Calculated properties

non-centrosymmetric Pca2_1 polymorph of bulk Hf0.5Zr0.5O2, ordered alloy, stress-free; PBEsol on r2SCAN+rVV10 geometries (remark: not checked against measurements); optical permittivity normal to (001) 5.22
BaTiO3 (bulk, tetragonal, P4mm), at -2% biaxial strain in its (001) plane; PBEsol on r2SCAN+rVV10 geometries (remark: not checked against measurements); optical permittivity normal to (001) 5.27
bulk tetragonal (P4mm) PbTiO3, at -3% biaxial strain in its (001) plane; PBEsol on r2SCAN+rVV10 geometries (remark: not checked against measurements); optical permittivity normal to (001) 6.36